| Crystal | Symmetry | Functional | Result |
|---|---|---|---|
| CeMn(PO4)2 | P-3m1 | r2SCAN+U | absolute difference between majority- and minority-spin VBM energies 0.96 eV; opposite-spin conduction band edge above the CBM 0.18 eV |
| hexagonal Ta | P6₃/mmc | r2SCAN | resistivity × MFP, worst axis 34.7 ×10⁻¹⁶ Ω m² |
| C8H8Br2CdN2S2 | P-1 | r2SCAN + spin-orbit coupling | hole-band spin splitting 0.00 meV; valence-band spin-splitting strength αv 0.00 eV Å; conduction band spin-splitting energy 0.00 meV; spin-splitting parameter α of the conduction band 0.00 eV Å |
| orthorhombic Ba₂AuF₆ | Cmce | r2SCAN | crystal density 6.38 g/cc |
| rhombohedral Cu₃Ni₃Te₈ | R-3m | r2SCAN | electronic DOS at the Fermi energy 0.62 per eV per atom |
| triclinic C₈H₆N₆O₅ | P-1 | HSE06 | calculated energy band gap 3.8 eV |
| AgCuIn2Se4 | I-42m | r2SCAN+rVV10 | lightness (L*) 57; color coordinate a* 3; b* value 1; CIELAB chroma 3 |
| monoclinic HgCrPoO₆ | C2/c | r2SCAN | volume per atom 15 Å3/atom |
| Y2AuIn8 | P4/mmm | r2SCAN | calculated band-gap energy (incl. SOC) 0.00 eV |
| monoclinic Zn₂TeF₈ | C2/m | HSE06 | calculated energy band gap 3.9 eV |
| tetragonal Ni₃AuGa₂ | P4/mmm | r2SCAN | second-order elastic constant C11 198 GPa; second-order elastic constant C12 172 GPa; second-order elastic constant C13 166 GPa; second-order elastic constant C33 204 GPa; second-order elastic constant C44 95.3 GPa; second-order elastic constant C66 89.1 GPa |
| Co3Ir5 | C2/c | r2SCAN | resistivity × MFP, worst axis 13.2 ×10⁻¹⁶ Ω m²; degree of spin polarization of the current -52 % |
| monoclinic Ba₂Al₃ | C2/c | r2SCAN | avg. Bader vol. (Ba) 31.6 Å^3; avg. Bader vol. (Al) 31.2 Å^3 |
| orthorhombic BaRhAl₄ | Pmma | r2SCAN | barium 5d density of states at the Fermi energy per eV per barium atom 0.40; rhodium 4d density of states at the Fermi energy per eV per rhodium atom 0.26; aluminum 3p density of states at the Fermi energy per eV per aluminum atom 0.27 |
| RbNa8Ga3P6 | Pnma | r2SCAN | mean net atomic charge of Rb from Bader analysis 0.75 e; mean net atomic charge of Na from Bader analysis 0.82 e; mean net atomic charge of Ga from Bader analysis 0.52 e; mean net atomic charge of P from Bader analysis -1.48 e |
| orthorhombic Ba₂Pd₂Au | Immm | r2SCAN | ΔEf -0.7 eV/atom |